- ZrC [Fm-3m], on the lattice of TaC: PBEsol Drude plasma energy ħω_p averaged over directions 3.597 eV, ρ × λ (directional average) 25.76 10⁻¹⁶ Ω m², Poisson's ratio from the Hill-averaged bulk and shear moduli 0.265, polycrystalline P-wave velocity 9.595 km/s, polycrystalline transverse sound velocity 5.423 km/s, Debye temperature derived from elastic moduli 808.2 K [measured: unstrained ZrC (NaCl type, Fm-3m): Debye temperature = 649 K (calorimetric); unstrained ZrC (face-centred cubic, Fm-3m): Poisson's ratio = 0.2]
- MnFe2Pt [P3m1]: PBE Drude plasma energy ħω_p averaged over directions 4.571 eV, in-plane Drude plasma frequency 5.019 eV, Drude ħω_p (c-axis component) 3.508 eV, ρ × λ (directional average) 6.877 10⁻¹⁶ Ω m², basal-plane resistivity scaling figure of merit (ρ0λ) 5.575 10⁻¹⁶ Ω m², ρλ along the c-axis 12.90 10⁻¹⁶ Ω m²